DFT results

[r²SCAN] PdHg2Na3O6 (space group C2/m, monoclinic): sizes of spin moments (with spin-orbit coupling, O) = 0.14 μB
[r²SCAN] MgTi2FeIr2Al2 (space group P-4m2): sizes of spin moments (with spin-orbit coupling, Fe) = 2.22 μB
[r2SCAN+rVV10] UCeBa2As4 (space group P2/m, monoclinic): sizes of spin moments (with spin-orbit coupling, Ce) = 0.65 μB, sizes of spin moments (with spin-orbit coupling, U) = 1.71 μB
[r2SCAN+rVV10] NpFeCsS3 (space group Cmcm, orthorhombic): sizes of spin moments (with spin-orbit coupling, Fe) = 3.14 μB, sizes of spin moments (with spin-orbit coupling, Np) = 3.21 μB, net spin moment (with spin-orbit coupling) = 0.12 μB per formula unit
[r²SCAN] TaCoRuAl (space group F-43m): sizes of spin moments (with spin-orbit coupling, Co) = 1.35 μB
[r2SCAN+rVV10] K3InU3S8 (space group R-3m): sizes of spin moments (with spin-orbit coupling, U) = 2.15 μB, net spin moment (with spin-orbit coupling) = 7.53 μB per formula unit
[r²SCAN] AuBaF6 (space group C2/m, monoclinic): sizes of spin moments (with spin-orbit coupling, Au) = 0.37 μB
[r²SCAN] Mn3Tl2S6 (space group C2/m, monoclinic): sizes of spin moments (with spin-orbit coupling, Mn) = 3.60 μB, net spin moment (with spin-orbit coupling) = 10.98 μB per formula unit
[r2SCAN+U] PuLi2K2O4 (space group C2/m, monoclinic): sizes of spin moments (with spin-orbit coupling, Pu) = 3.38 μB
[r2SCAN+U] Ta2TiO6 (space group C2/m, monoclinic): sizes of spin moments (with spin-orbit coupling, Ti) = 0.65 μB
[r²SCAN] W2V5Ti (space group I4/mmm, tetragonal): sizes of spin moments (with spin-orbit coupling, Ti) = 0.60 μB, net spin moment (with spin-orbit coupling) = 2.74 μB per formula unit
[r2SCAN+rVV10] NpPaCs2S4 (space group P2/m, monoclinic): sizes of spin moments (with spin-orbit coupling, Pa) = 1.02 μB, sizes of spin moments (with spin-orbit coupling, Np) = 3.57 μB